| Crystal | Symmetry | Method | Imaginary part of the interband dielectric function at 0.5 eV | Imaginary part of the interband dielectric function at 0.75 eV | Imaginary part of the interband dielectric function at 1 eV | Imaginary part of the interband dielectric function at 1.25 eV | Imaginary part of the interband dielectric function at 1.5 eV | Imaginary part of the interband dielectric function at 2 eV |
|---|---|---|---|---|---|---|---|---|
| Zr$_3$O | P6$_3$22, no. 182 | r2SCAN | 55 | 31 | 34 | 28 | 24 | 20 |